Computed values

| compound | symmetry | method | C_abs/V of a small sphere in water (400–700 nm) [μm²/μm³] | C_abs/V of a small sphere in water (700–1350 nm) [μm²/μm³] |
|---|---|---|---|---|
| BaRh12Si6 | #166 | DFT-r2SCAN | 17 | 6.4 |
| ZrAgZn | #194 | DFT-r2SCAN | 15 | 3.2 |